Computed values

| Compound | Symmetry | Case | Theory | Remark | Result | measured |
|---|---|---|---|---|---|---|
| Ba4AlFeNb2O12 | Amm2, #38 | - | vdW-DF-cx | - | largest spin moment on one atom 3.898 μB | - |
| Fe5Pt3Ni2 | P4/mmm, #123 | (100)-plane biaxial strain: -4.5% | SevenNet-0 (machine-learned potential) | - | energy relative to the unstrained cell 42.57 meV/atom; mean in-plane stress, positive in tension -11.90 GPa | - |
| AlB3Sb4 | P-6m2, #187 | - | r2SCAN+rVV10 | - | density of states within about 0.2 eV of the Fermi level 0.285 states/eV per atom | - |
| SnGeS4 | P-3m1 | +1.12% shear strain between [11-20] and [0001] | HSE06@PBE | - | computed smallest direct gap 1.780 eV | - |
| ordered Si0.5Ge0.5 | Pmm2, #25 | (001)-plane biaxial strain: +2.4% | GFN1-xTB (tight binding) | - | energy relative to the unstrained cell 9.010 meV/atom; mean in-plane stress, positive in tension 2.516 GPa | - |
| LaYNb2O8 | P2 | +1.5% biaxial strain in the (100) plane | r2SCAN meta-GGA | doubtful: the result may have an error that comes from the set-up or the analysis | longest distance from Nb to its first shell of neighbours 2.299 Å | - |
| rock-salt RbCl | Fm-3m, #225 | - | PBE+D3(BJ) | - | computed band gap 4.99 eV | band gap = 8.2 eV (rocksalt, 80 K, direct, Γ15(3/2)-Γ1 interband threshold, optical absorption) |
| La2Ru6SiGe3 | P-6m2, #187 | (0001)-plane biaxial strain: -3.6% | DFT (PBEsol) | - | lattice constant a 5.410 Å; lattice constant c 7.705 Å; density 9.608 g/cm³; mean distance to the nearest neighbour 2.574 Å; shortest distance from La to its first shell of neighbours 3.124 Å; longest distance from La to its first shell of neighbours 3.853 Å | - |